Task: estimate the DFT (r2SCAN) result for an O atom (bonded to 1 In, 1 Ga and 2 Zn; 2.79 Å from the defect) at interstitial H (charge -1; as a hydroxyl; nearest metals Zn at 2.5 Å, Ga at 2.6 Å, Ga at 2.6 Å, Zn at 2.7 Å and In at 3.0 Å) in a-InGaZnO<sub>4</sub> (remark: not checked against measurements; a learned potential made the glass; it may ionize in a larger cell; metals trap two of the electrons, and in HSE06 such forms are almost never as stable as charge +1; includes a lasting rearrangement of the glass; without the cell's charged background, about 0.2 eV higher per unit of positive charge; with the core hole its sign may differ).
Answer: initial-state O 1s binding-energy shift (relative to its element's mean in the defect-free film) 0.24 eV and initial-state O 1s binding-energy shift (relative to the same atom without the defect) 0.51 eV